First-principles data

Crystal & Symmetry & Case & Method & Remark & Result \\
\hline
baddeleyite-type hafnium oxide & - & Ta substitutional on Hf complexed with the H interstitial ($\mathrm{Ta_{Hf}}$–$\mathrm{H_{i}}$), charge -1, spin 1/2, about C1 symmetry, nucleus: Hf with 7 O at 2.07 to 2.25 Å, 3.49 Å from the atom with the most spin & r²SCAN on HSE06 geometries & hardly checked against measurements for such a metal; the isotropic part lacks core polarization & ¹⁷⁷Hf isotropic hyperfine parameter a$_{iso}$ 7.90 MHz; ¹⁷⁷Hf anisotropic hyperfine parameter b (A∥ = a + 2b) 0.32 MHz \\
Si3Ge (P-4m2) with Tl on 4.17% of the Si sites (1.5×10²¹ cm⁻³) & - & ordered alloy, periodic array of neutral dopants, site beside 2 Si and 2 Ge, at the undoped r2SCAN lattice, site symmetry mm2, no spin-orbit coupling & TASK on r²SCAN geometries & not checked against measurements; another form is close in energy, and other methods may prefer it & rigid-band E$_{V}$ − E$_{F}$ of the undoped host at the same hole density 0.479 eV; density of states at E$_{F}$ with the host bands unperturbed and E$_{F}$ shifted to give the same hole concentration 5.3e+21 per eV per cm³ \\
initially bare diamond(100), with symmetric dimers (2×1), after adsorbing 1.0 HCl per nm² & - & removal of one surface atom as CCl(g), 1.01 nm² surface cell & rev-vdW-DF2//r²SCAN+rVV10 & not checked against measurements; an upper bound; its electronic state is in doubt; r2SCAN+rVV10's magnetism here may be an artefact & ΔE$_{rem}$ (minimum over sites found, any ligands supplied by the surface) 8.79 eV \\
oxidative attack of H$_{2}$O$_{2}$ on the Si–Si bond of Si(SiH$_{3}$)F$_{2}$–SiH$_{3}$ (a cluster representing silicon) in water & - & 4 additional explicit water molecules, 1 M etchant, stepwise oxidation & B3LYP-D4/C-PCM & this method missed its lab check & ΔG(lower → upper point) at T = 25 °C using the barrier-determining pair from ωB97M-V 49.4 kJ/mol \\
bare WC(0001), ending in W & - & ordered monolayer of the amine C4H11N (R-NH2 → RNH2*, R = butyl), 5.47 molecules/nm², 2 per cell & optB88-vdW on rev-vdW-DF2 geometries & this kind of calculation missed its lab check; such changes were mostly too negative; noisy by about 0.05 eV & work-function modification Δϕ due to the coating -3.07 eV \\
the gas-phase abstraction Cu(Me-amd) + H → Cu(CH3NC(CH2)NCH3) + H2 & - & Me-amd: N,N'-dimethylacetamidinate & ωB97M-V//ωB97X-D3(BJ) & this method missed its lab check on activation energies & ΔH‡ (298 K, doublet path, vs. separated reactants) 31.2 kJ/mol \\
GaN/SiO$_{2}$ heterostructure formed on the polar surfaces of GaN & - & Ga atom (bonded to 1 O at 1.89 Å and 3 N at 1.91 to 2.00 Å; bonded to the added O; 1.3 Å into the GaN from the interface at the N face (000-1) of GaN) at an N dangling bond (backed by three Ga) with O in place of the N (charge 0; 1.0 Å into the GaN from the interface at the N face (000-1) of GaN) in a stack & r²SCAN ΔSCF on HSE06 geometries & atoms' shifts narrowly missed their lab check; one small model of the interface & Ga 2p XPS peak shift towards higher binding energy from the mean peak position inside defect-free GaN 0.63 eV \\
bare Cu(110) & - & ordered monolayer of the amine C4H11N (R-NH2 → RNH2*, R = butyl), 4.46 molecules per nm², 2 per cell & rev-vdW-DF2 & this kind of calculation missed its lab check; such tilts were far too large & average tail tilt angle from the surface normal 32 ° \\
the reaction SiH3Cl* → SiH3* + Cl* on Si-terminated TaSi2(10-12) precovered with 9.2 Cl per nm² & - & 1.53 nm² cell & harmonic transition-state theory on r²SCAN+rVV10//rev-vdW-DF2 & the same calculation in rev-vdW-DF2 missed its lab check on clean surfaces' barriers; the surface itself rearranges; the layer rearranges into a lower form than its reference; the layer has a lower arrangement that the search missed; the barrier may be too high, as the path starts above the reactants' lowest state; counts from the reactant's rearranged layer; the top may be too high, as its layer is in a higher form than the reactant's; may include a further rebuilding of the surface; the layer is metastable & log10 of the forward rate constant in s⁻¹ at 200 °C -21.1; log10 of the forward rate constant in s⁻¹ at 300 °C -15.6; log10 of the forward rate constant in s⁻¹ at 400 °C -11.7 \\
amorphous SiO$_{2}$ surface at a coverage of 4.1 OH per nm² & - & O atom (in C3H7O2V; bonded to C and V; accepting an H bond from O) of the adsorbed product of the step O-H* + O-VO(OiPr)2* → (O)2VO(OiPr)* + iPrOH (earlier: VO(OiPr)3 binds at O-H and loses OiPr as iPrOH), adsorption density 0.69 nm⁻² & r²SCAN on r²SCAN+rVV10 geometries & one small patch, and a learned potential made the glass; the surface is metastable, as it has a lower form; the product may have lower forms & initial-state Bader charge of O (no core hole) -1.04 e; Bader charge on O in the core-hole state, including the charge of the hole -0.66 e; Bader electrons gained by the adsorbate upon core-hole creation (overestimates the charge transfer) 0.31 \\
6L MoS$_{2}$ with AbA-BcB-CaC-AbA-BcB-AbA stacking & - & stacking listed bottom to top, anions in uppercase & rev-vdW-DF2 & not checked against measurements; this method probably binds layers somewhat too strongly & interlayer E$_{bind}$ (per interface) 22.67 meV/Å^2 \\
diamond cubic silicon & - & Si interstitial ($\mathrm{Si_{i}}$), net magnetization 1 μB (q = +1), 0 μB (q = 0), metastable geometry for q = 0 & HSE06 & one charge is never the lowest (negative U) & donor level (1+/0) above E$_{v}$ 0.74 eV; donor level (1+/0) below E$_{c}$ 0.40 eV \\
HfZrO4 & Pc & Fe on Hf's site, net spin 6 μB at charge 0 and 5 μB at charge -1 & HISS & the same atoms are lower as another defect; the spin is unsure; the host also self-traps holes; such barriers missed their lab check, and real ones can be far lower & classical h⁺ capture barrier (CCD curve crossing, q$_{initial}$ = -1) 0.00 eV; Marcus hole-capture barrier, q = -1 0.00 eV \\
monoclinic ZrO2 & P21/c & Y on Zr's site next to a vacancy of O, charge 0, spin 1/2, on the O site with 3 Zr at a mean 2.09 Å, about C1 symmetry, nucleus: O with 3 Zr at 2.11 to 2.30 Å and 1 Y at 2.29 Å, 4.52 Å from the atom with the most spin & HSE06 & - & oxygen-17 hyperfine interaction tensor eigenvalue closest to zero -1.81 MHz; ¹⁷O A-tensor eigenvalue of intermediate magnitude -2.18 MHz; principal component of A(¹⁷O) with the largest absolute value -11.5 MHz; core contribution to the ¹⁷O Fermi contact term 1.86 MHz \\
RhO(CHD)(ad) → RhO(ad) + CHD(ad) on rhodium (100) & - & chd: 1,3-cyclohexadiene & harmonic transition-state theory on rev-vdW-DF2 & this method missed its lab check on barriers & log10 of the forward rate constant in s⁻¹ at 200 °C 7.8; log10 of the forward rate constant in s⁻¹ at 300 °C 8.6; log10 of the forward rate constant in s⁻¹ at 400 °C 9.2; log10 of the backward rate constant in site⁻¹ s⁻¹ at 300 °C and unit coverages 8.2 \\
cubic iron monoaluminide (FeAl) & Pm$\bar{3}$m & tensile axis ∥ [110], all other σ$_{ij}$ = 0 & r2SCAN & a lower, probably false magnetic state was set aside; run without spin, though a magnetic state lies lower at the highest stress; past the first instability in r2SCAN & transverse strain ε$_{⊥}$ orthogonal to [001] and the load under an applied tensile strain of 7.5% 0.3 %; transverse strain ε$_{⊥}$ orthogonal to [001] and the load under an applied tensile strain of 10% 0.2 %; transverse strain ε$_{⊥}$ orthogonal to [001] and the load under an applied tensile strain of 12.5% 0.1 %; transverse strain ε$_{⊥}$ orthogonal to [001] and the load under an applied tensile strain of 15% 0.1 %; transverse strain ε$_{⊥}$ orthogonal to [001] and the load under an applied tensile strain of 17.5% 0.0 %; transverse strain ε$_{⊥}$ orthogonal to [001] and the load under an applied tensile strain of 20% -0.1 % \\
CH$_{3}$CH(a) → CH$_{3}$(a) + CH(a), CoSi$_{2}$(110), Co/Si termination & - & - & harmonic transition-state theory on optB88-vdW//rev-vdW-DF2 & the same calculation in rev-vdW-DF2 missed its lab check on barriers & log10 of the forward rate constant in s⁻¹ at 200 °C -7.6; log10 of the forward rate constant in s⁻¹ at 300 °C -3.9; log10 of the forward rate constant in s⁻¹ at 400 °C -1.4; log10 of the backward rate constant in site⁻¹ s⁻¹ at 300 °C and unit coverages -2.2 \\
fluorinated rutile GeO$_{2}$(110) slab (initially 5.6 terminal F nm⁻² and 5.6 μ-F nm⁻²) with 0.9 O nm⁻² exchanged for 2 F each & - & reaction O(surface) + 2 HF(g) → 2 F(surface) + H2O(g), 1.07 nm² surface cell & HSE06//r²SCAN+rVV10 & not checked against measurements; a rebuilt layer, which a real surface needn't reach; sensitive to the slab's thickness & mean ΔE$_{rxn}$ from zero up to this coverage 0.17 eV \\
Al substituting for Si at the coincidence interface of tetragonal MoSi2(110) with β-Si3N4(0001) & - & one solute atom per 0.53 nm², matched at 3:1 surface cells, rotated by 29.9°, Si3N4 strained by 3.1% and 2.8% & r2SCAN & this method missed its lab check; an idealized interface, with no sites tried inside the Si3N4; the fracture surfaces are metastable; holds only for this coverage, as the guest rebuilds the face; includes a transfer of charge that parted faces wouldn't have & free-surface minus interface segregation energy per solute atom (Rice-Wang, negative = embrittling), with the solute on the Si$_{3}$N$_{4}$ fracture surface -0.80 eV; change in Griffith work of interfacial separation due to the solute, per unit area, solute on the Si$_{3}$N$_{4}$ free surface after cleavage -0.24 J m⁻² \\
gas-phase reaction TiEt4 + H2S → TiEt3(SH) + C2H6 & - & - & CCSD(T)//PBE0-D3(BJ) & not checked against measurements; the barrier from the reactants' complex may be much higher & apparent enthalpy barrier of the single step at 298 K, relative to infinitely separated reactants 22.4 kJ/mol \\
otherwise clean InAs(110) surface & - & reaction C2H5* + H* → C2H6(g) (recombinative desorption) at two top atoms that face each other across a trough (In-C2H5 and As-H), 1.57 nm² surface cell & HSE06-D3(BJ)//r²SCAN+rVV10 & r2SCAN+rVV10 missed its lab check on barriers & activation energy barrier (E$_{a}$) 0.92 eV; reverse activation energy from the adsorbed products 2.01 eV \\
adsorbate-free Pt(111) surface & - & ordered monolayer of the phosphonic acid C6H7O3P (R-PO(OH)2 → RPO3H* + ½ H2, R = phenyl) & r²SCAN+rVV10 on rev-vdW-DF2 geometries & not checked against measurements; a small difference, which magnifies errors & reaction energy per additional molecule as coverage goes from 3.75 to 4.28 nm⁻² (negative if favourable) -1.3 eV \\
gas-phase reaction Hf(N(CH3)2)3Cp + Si(NH2)4 → Hf(N(CH3)2)3(NH2) + Si(NH2)3(cyclo[CHCHCHCHCH]) & - & second reactant: a molecular model of an amino group; surface modeled: silicon nitride & ωB97M-V//ωB97X-D3(BJ) & not checked against measurements & ΔH$_{rxn}$ at 298 K 136.4 kJ/mol; Δ$_{r}$G(100 °C, 1 bar) 111.9 kJ/mol; Δ$_{r}$G(200 °C, 1 bar) 106.1 kJ/mol; Δ$_{r}$G(300 °C, 1 bar) 100.3 kJ/mol; Δ$_{r}$G(400 °C, 1 bar) 94.6 kJ/mol \\
polar orthorhombic (Pca21) Hf0.5Zr0.5O2 with La on 12.5% of the cation sites and compensating vacancies on 3.12% of the O sites & - & clamped to the polar phase's (001) plane at 0% biaxial strain, in its own lowest orientation, one quasi-random Hf14Zr14La4O62 cell & LDA & not checked against measurements & shortest axis of the pseudocubic unit cell 5.067 Å; intermediate pseudo-cubic cell parameter 5.112 Å; longest pseudocubic lattice parameter 5.228 Å \\